Simulation summary

Q: What does r²SCAN with HSE06 band edges give for a F_S center in Th2S5 (No. 60) (4c site (0, 0.75, 0.25)) (remark: further charges may be stable)?
A: The transition level above valence band (+1/-1) is 2.10 eV and the transition level below conduction band (+1/-1) is 0.63 eV.